{"formula": "rock-salt TaC", "sg": "Fm-3m", "xc": "LAK", "bulk modulus B [GPa]": 333, "expt.": "bulk modulus 330 GPa"}
{"formula": "As2AlNP2", "sg": "#156", "xc": "MACE-MPA-0 (machine-learned potential)", "remark": "doubtful: it relaxed to a cell whose proportions differ from the given one's by over 8%", "bulk modulus B [GPa]": 41}
{"formula": "NiRuAl5", "sg": "#160", "xc": "PET-OMat-S (machine-learned potential)", "bulk modulus B [GPa]": 112}
{"formula": "L12 Ag3In", "xc": "GGA-PBEsol", "bulk modulus B [GPa]": 104}